DFT results

Within DFT (PBEsol), Cr2CN in #51 is found to have an electronic density of states near the Fermi level (within about 0.4 eV) of 0.512 states/eV per atom and a relative energy vs. P-6m2 ordering of 9.057 meV per atom. Within DFT (PBEsol), CuCo2Al3 in #139 (+6.75% [100]/[001] shear strain) is found to have an electronic density of states near the Fermi level (within about 0.4 eV) of 0.508 states/eV per atom, a strain energy of 22.66 meV per atom and a σ_shear of 9.115 GPa. Within DFT (PBEsol), RuInO4 in #14 ((001) in-plane biaxial strain of +3%) is found to have an electronic density of states near the Fermi level (within about 0.4 eV) of 0.606 states/eV per atom, a spin polarization P close to the Fermi level of -6.97 % and a largest local magnetic moment (spin contribution) of 0.692 μ_B. Within DFT (PBEsol), FePt3Ni8 in #10 ((100) in-plane biaxial strain of +1.5%) is found to have an electronic density of states near the Fermi level (within about 0.4 eV) of 1.339 states/eV per atom, a spin polarization P close to the Fermi level of -46.45 %, a largest local magnetic moment (spin contribution) of 2.899 μ_B, a strain energy of 5.533 meV per atom and a mean biaxial stress (tension positive) of 5.061 GPa.